Calculated properties

compound, functional, shortest distance to an Pd atom at the most stable adsorption site [Å], "height h at the preferred adsorption site, above the top atom of the clean surface [Å]", Bader charge at the most stable site [e], "abs(μ_spin) on the adatom (Hirshfeld, lowest site) [μB]"
single aluminum atom on the (100) face of palladium, GGA-PBEsol, 2.37, 1.26, 1.54, 0.00